Within r2SCAN+SOC, a neutral ruthenium antisite on the aluminum site in Al2Ru4NbTi [R-3m, No. 166] (32-atom cell, from the pure elements) (remark: doubtful: it includes the strain energy of another functional's geometry) is found to have an energy of formation of 2.7 eV.

A neutral O vacancy (site 5 of 6) in MgZn2O3 [P3m1] (36-atom cell, from the pure elements) was studied in PBEsol, where its energy of formation equals 4.4 eV.

Within revTPSS, neutral interstitial silicon in Si3Ge7 [R3m, No. 160] (40-atom cell, Si-rich) (remark: doubtful: it includes the strain energy of another functional's geometry) is found to have an energy of formation of 3.0 eV.

Within rSCAN, a neutral missing tin atom in SnCdO3 [C2/m, No. 12] (30-atom cell, from the pure elements) (remark: doubtful: it includes the strain energy of another functional's geometry) is found to have an energy of formation of 10.9 eV.